Compound & Symmetry & Case & Functional & Quadrupole coupling eQVzz/h of ²⁷Al [MHz] & Net spin on the atom (in its Voronoi cell) [electrons] \\
\hline
wurtzite AlN & P63mc & Ge on Al's site next to a vacancy of N, charge -3, spin 1/2, about Cs symmetry, nucleus: Al with 4 N at 1.81 to 1.94 Å, 3.27 Å from the atom with the most spin, mean of 2 alike & DD-PBE0 on HSE06 geometries & -10.0 & -0.001 \\
α-alumina & No. 167 & ($\mathrm{La_{Al}}$ + $\mathrm{Y_{Al}}$) complex, charge -1, spin 1/2, about C1 symmetry, nucleus: Al with 6 O at 1.83 to 2.01 Å, 2.98 Å from the atom with the most spin & DD-PBE0 on HSE06 geometries & -4.46 & 0.003 \\